Simulation summary

With r²SCAN, we obtain for La2 O6 Pd1 Sc1 [C2/m] (remark: doubtful: the average over energy may be far from the value at the Fermi level itself, and can even change the other way) an electronic DOS in a window of about ±0.4 eV centered on the Fermi energy of 0.248 states/eV per atom. Calculations on Sc substituting for Y (next to 3 As and 3 Te) in Y3AsTe2 [P-3m1] (1 in 12) with HSE06 yield an electronic DOS in a window of about ±0.4 eV centered on the Fermi energy of 0.427 states/eV per atom. With HSE06, we obtain for a neutral Pt-on-Ni antisite (next to 1 Ge and 5 Si) in PtNi5GeSi5 [Pm] (24-atom cell) an electronic DOS in a window of about ±0.4 eV centered on the Fermi energy of 0.199 states/eV per atom. Calculations on a Sn<sub>In</sub> center (site 1 of 2) in Fe1 In2 Rh4 Zn1 [P4/mmm] (doped with 25% tin) with HSEsol yield an electronic DOS in a window of about ±0.4 eV centered on the Fermi energy of 0.218 states/eV per atom, a spin polarization near the Fermi level of -13.56 %, a M<sub>tot</sub> per cell of 9.336 Bohr magnetons and a largest atomic spin magnetic moment of 3.699 Bohr magnetons. Calculations on a S<sub>N</sub> center in K3 N1 [P6<sub>3</sub>/mcm] (1/6 substitution) with vdW-DF2 yield an electronic DOS in a window of about ±0.4 eV centered on the Fermi energy of 0.799 states/eV per atom. With vdW-DF2, we obtain for an I<sub>Se</sub> center (site 1 of 2) in C2 N1 Se3 Zr6 [C2/m] (1/9 substitution) an electronic DOS in a window of about ±0.4 eV centered on the Fermi energy of 0.422 states/eV per atom. Calculations on a V<sub>Zr</sub><sup>0</sup> center (14-fold site) in Fe1 Si2 Zr6 [P31m] (27-atom host supercell) with r²SCAN yield an electronic DOS in a window of about ±0.4 eV centered on the Fermi energy of 0.932 states/eV per atom. Calculations on NbVGe2Sb2 [P4mm] with r²SCAN yield an electronic DOS in a window of about ±0.4 eV centered on the Fermi energy of 0.278 states/eV per atom. With r²SCAN, we obtain for a V<sub>Sn</sub><sup>0</sup> center in Cr1 Pd6 Sn1 [P4/mmm] (32-atom host supercell) an electronic DOS in a window of about ±0.4 eV centered on the Fermi energy of 0.993 states/eV per atom, a spin polarization near the Fermi level of 36.50 %, a M<sub>tot</sub> per cell of 12.48 Bohr magnetons and a largest atomic spin magnetic moment of 3.466 Bohr magnetons. With vdW-DF2, we obtain for C1 Mg2 O1 Sc6 [Fm-3m] an electronic DOS in a window of about ±0.4 eV centered on the Fermi energy of 0.938 states/eV per atom. With PBEsol, we obtain for a Zn<sub>Al</sub><sup>0</sup> center (site 2 of 2) in Al2 W1 Zn1 [I-4m2] (36-atom host supercell) an electronic DOS in a window of about ±0.4 eV centered on the Fermi energy of 0.227 states/eV per atom. With LDA, we obtain for a neutral Ca-on-Pd antisite (5-fold site) in Ca2Pd3AgSb4 [P-4m2] (30-atom cell) an electronic DOS in a window of about ±0.4 eV centered on the Fermi energy of 0.417 states/eV per atom.